r2SCAN run on Ti7Si4N13 (R-3m) finished: energy above competing phases = 71 meV/atom, cohesive energy = 6.32 eV/atom, states at Fermi level = 0.18 per eV per atom
r2SCAN run on Bi2Cu3La3Sb2 (I2_13) (remark: with spin-orbit coupling) finished: energy above competing phases = 31 meV/atom
r2SCAN run on BaPt3Ge2 (P6/mmm) finished: energy above competing phases = 101 meV/atom, states at Fermi level = 0.51 per eV per atom
r2SCAN run on Al2MgN11Zr7 (Cm) finished: energy above competing phases = 79 meV/atom, cohesive energy = 6.54 eV/atom, states at Fermi level = 0.19 per eV per atom
r²SCAN+rVV10 run on Au2BiSbSr4 (P4/mmm) (remark: with spin-orbit coupling) finished: energy above competing phases = 31 meV/atom
r²SCAN+rVV10 run on Na4O18P6Sn (P1) finished: energy above competing phases = 26 meV/atom
optB86b-vdW run on PSe2 (P-3m1) finished: energy above competing phases = 39 meV/atom
r2SCAN run on CoNi2 (Cmcm) finished: energy above competing phases = 13 meV/atom, states at Fermi level = 0.84 per eV per atom
r2SCAN run on B4CaN2OSc4 (P3m1) finished: energy above competing phases = 50 meV/atom, states at Fermi level = 0.14 per eV per atom
r2SCAN run on Al9Bi2PbSb7Te (R3m) finished: energy above competing phases = 17 meV/atom
r2SCAN run on Cs2Rb2Se (R-3m) finished: energy above competing phases = 58 meV/atom, states at Fermi level = 0.41 per eV per atom
r2SCAN run on Ge3LaO13PbY3 (P6_3) (remark: with spin-orbit coupling) finished: energy above competing phases = 33 meV/atom
r2SCAN run on N3ScTi3 (Cm) finished: energy above competing phases = 28 meV/atom, states at Fermi level = 0.41 per eV per atom
r2SCAN run on BiCuO2 (P2_1/m) (remark: with spin-orbit coupling) finished: energy above competing phases = 53 meV/atom
r2SCAN run on MnPdTe (Pnma) finished: energy above competing phases = 106 meV/atom, states at Fermi level = 0.02 per eV per atom
r2SCAN run on MgTi4O3 (R-3m) finished: energy above competing phases = 32 meV/atom, states at Fermi level = 0.27 per eV per atom